Computed values

crystal & symmetry & system & theory & remark & result \\
\hline
cubic AlNiMoTi & F$\bar{4}$3m & - & PBEsol & - & room-temperature resistivity 54.5 uOhm cm \\
antiperovskite PtCr$_3$N & - & - & TPSS & not the ground state; doubtful & volume per atom 11.1 A^3/atom \\
tetragonal ordered Hg$_{0.5}$Zn$_{0.5}$Se & P$\bar{4}$m2 & at a pressure of 1.5 GPa & LDA & - & volume per atom 24.0 A^3/atom \\
orthorhombic AlGa$_2$InAs$_4$ & Amm2 & uniaxially strained by -1% along [100] & HSE06 & - & calculated minimum direct energy gap 1.117 eV; E(ε) − E(0) 0.826 meV atom⁻¹; uniaxial stress σ (positive in tension) -1.095 GPa \\
rhombohedral Ca$_2$NaKBr$_6$ & R3 & same cell size and shape as KNaSr$_2$Br$_6$ & MACE-MPA-0+D3(BJ) (machine-learned potential) & without LO-TO splitting & maximum zone-center phonon frequency (no LO-TO splitting) 179 cm⁻¹ \\
tetragonal GaAuSe$_2$ & I$\bar{4}$2d & - & HSE06 & - & volume per atom 24.6 A^3/atom \\
rhombohedral Pb$_2$ScLiO$_6$ & R3 & - & SevenNet-l3i5 (machine-learned potential) & - & volume per atom 13.0 A^3/atom \\
rhombohedral HfSi$_5$C$_6$ & R3 & (0001) in-plane biaxial strain of +3%, no out-of-plane cell relaxation & GW (G₀W₀@PBE) & - & calculated minimum direct energy gap 2.911 eV \\
tetragonal GaInCuAuTe$_4$ & I$\bar{4}$ & - & r2SCAN & - & volume per atom 30.2 A^3/atom \\
rhombohedral Al$_4$CuSi & R$\bar{3}$m & - & LDA & doubtful: it includes the strain energy of another functional's geometry & E$_{form}$ -0.07 eV/atom \\
tetragonal In$_2$PtSc$_3$ & P4/mmm & - & MACE-MPA-0 (machine-learned potential) & - & bulk modulus B$_0$ 71 GPa \\
hexagonal diamond Si & - & biaxial ε$_∥$ = +1.5%, (0001) plane & r2SCAN & - & strain perpendicular to the (0001) plane -0.434 % \\
LaAg3Ga & Cm & - & LDA & doubtful: it includes the strain energy of another functional's geometry & E$_{form}$ -0.28 eV/atom \\
PbZn3Se2Te2 & Amm2 & on the lattice of PbCd3Se2Te2 & r2SCAN & - & minimum optical phonon frequency ω$_{min}$ at the Γ point (imaginary modes negative) -55.44 cm⁻¹; average electronic part of the relative permittivity 8.562; zero-frequency electronic refractive index (directional average) 2.926 \\
Cu2MgSiO4 & C2/m & - & PBEsol & - & volume per atom 10.1 A^3/atom \\
Rb2Na2Mg3ZnAs4 & Fmm2 & - & PBE0-1/3 & - & calculated E$_g$ 2.31 eV \\
tetragonal Ag$_2$Rh & I4/mmm & - & PBEsol & - & E$_{form}$ 0.23 eV/atom \\
hexagonal V$_2$CPb & P6$_3$/mmc & same cell size and shape as V$_2$CSn & LDA & - & density of states N(E) averaged over approximately E$_F$ ± 0.2 eV 0.657 states/eV per atom \\
rhombohedral WAl$_6$O$_{12}$ & R$\bar{3}$ & at a pressure of 2 GPa & PBEsol & - & minimum optical phonon frequency ω$_{min}$ at the Γ point (imaginary modes negative) 188.2 cm⁻¹; average electronic part of the relative permittivity 4.293; zero-frequency electronic refractive index (directional average) 2.072; n$_e$ − n$_o$ -0.040 \\
1T-ZrTe$_2$ & - & uniaxial strain ∥ [11$\bar{2}$0]: +3%, transverse dimensions constant & LDA & without LO-TO splitting & maximum zone-center phonon frequency (no LO-TO splitting) 216 cm⁻¹ \\
δ-SnAu & P6$_3$/mmc & biaxial ε$_∥$ = -2.4%, (0001) plane & HSE06 & - & minimum optical phonon frequency ω$_{min}$ at the Γ point (imaginary modes negative) 61.15 cm⁻¹ \\
rhombohedral ordered Hg$_{0.5}$Cd$_{0.5}$Se & R3m & - & HSE06 & - & calculated E$_g$ 0.48 eV \\
tetragonal HgZr$_5$ & P4/mmm & same cell size and shape as Zr$_5$Zn & MACE-MPA-0 (machine-learned potential) & - & minimum optical phonon frequency ω$_{min}$ at the Γ point (imaginary modes negative) 58.42 cm⁻¹ \\
BaAuSi & P-6m2 & - & HSEsol & - & calculated E$_g$ 0.00 eV \\